Calculated properties

With r2SCAN+rVV10, we obtain for LaI4 in P-1 a mean Bader charge (La) of 1.86 e and a mean Bader charge (I) of -0.46 e.
Calculations on Ti8PtAg3 in P4/mmm with r2SCAN yield a mean Bader basin volume (Ti) of 13.5 Å³, a mean Bader basin volume (Pt) of 22.3 Å³ and a mean Bader basin volume (Ag) of 22.2 Å³.
Calculations on Ba3Pd3In in Cmcm with r2SCAN yield an electrons per atom (filled shells, In 5p) of 2.5 and a band centre from the Fermi level (filled shells, In 5p) of -1.96 eV.
Calculations on CaCo2Ga2 in I4/mmm with r2SCAN yield a nearest neighbours (Co–Ga) of 2.34 Å and a nearest neighbours (Ca–Co) of 3.21 Å.